{"formula": "oxygen vacancy in amorphous indium–gallium–magnesium oxide (In:Ga:Mg atomic ratio 1:1:1)", "case": "site-averaged, N = 4, O-site neighbors: 1 In, 2 Ga, 1 Mg", "xc": "DFT-HSE06", "remark": "a learned potential made the glass; probably too shallow; leaves out levels buried in the valence band", "position of the filled Kohn-Sham defect state relative to the CBM, q = 0 [eV]": -1.90}
{"formula": "O vacancy in amorphous Sn–Zn–O with a cation ratio Sn:Zn of 1:1", "case": "averaged over 3 sites whose O site has 2 Sn and 2 Zn neighbours", "xc": "DFT-HSE06", "remark": "a learned potential made the glass; probably too shallow; leaves out levels buried in the valence band; some of its traps are shallow in r2SCAN, and may ionise in a larger cell", "position of the filled Kohn-Sham defect state relative to the CBM, q = 0 [eV]": -1.20}